Calculated properties

Within r2SCAN hyperfine tensor, the NV⁻ colour centre with one back-position Si atom in diamond strained by (+1, −2, −0.5)% is found to have a b(¹³C) at C1 of 26.3 MHz.
Within DFT (r2SCAN), Y2LiCsO4 in P2/m, #10 is found to have a density of 5.02 g/cc and a cohesive energy of the solid of 5.70 eV/atom.